aluminum on the indium site with added fluorine near the interface of a-HfO2 on a-In2O3, 3.0 Å into the amorphous In2O3 from interface 1 by HSE06 (remark: one site in one model; a metastable level; the glass itself may hold the carrier; includes a wider rearrangement of the stack; this method missed its lab check) → Fermi level above the amorphous In2O3 VBM at which charge states 0 and -1 have equal formation energy 0.86 eV